DFT results

According to r2SCAN, Al₂SiSe (I4̄2d, No. 122) has a CBM effective mass of 0.36 m_0.
According to MGGAC, Zn₄SiGeO₈ (I4̄, No. 82) has a CBM effective mass of 0.32 m_0.